At the r2SCAN+rVV10 level, a Zr<sub>Ti</sub> center (next to 4 Co, 4 Mo and 6 Ti) in Ti<sub>4</sub>MoCo<sub>3</sub> in #123 (1-in-16 replacement) shows a density of states within about 0.4 eV of the Fermi level of 0.948 states/eV per atom.

According to DFT-PBEsol, a Cu<sub>Ti</sub> center in B2 TiRu (dopant: Cu, 12.5%) has a density of states within about 0.4 eV of the Fermi level of 0.599 states/eV per atom.